First-principles data

## α-alumina (R-3c, No. 167), Y-Hf pair (Y$_{Al}$–Hf$_{Al}$), charge 0, spin 1/2, about C3 symmetry, nucleus: Al with 6 O at 1.82 to 1.99 Å, 2.9 Å from the atom with the most spin, mean of 3 alike
r²SCAN on HSE06 geometries results
remark: the isotropic part lacks core polarization
²⁷Al isotropic hyperfine coupling constant: 6.81 MHz
²⁷Al anisotropic hyperfine constant b (A∥ = a + 2b): 0.42 MHz

## wurtzite aluminum nitride, Mg-Ge pair (Mg$_{Al}$–Ge$_{Al}$), charge +1, spin 1/2, about Cs symmetry, nucleus: Al with 4 N at 1.89 Å, 2.86 Å from the atom with the most spin
r²SCAN on HSE06 geometries results
remark: the isotropic part lacks core polarization
²⁷Al isotropic hyperfine coupling constant: 6.75 MHz
²⁷Al anisotropic hyperfine constant b (A∥ = a + 2b): 0.38 MHz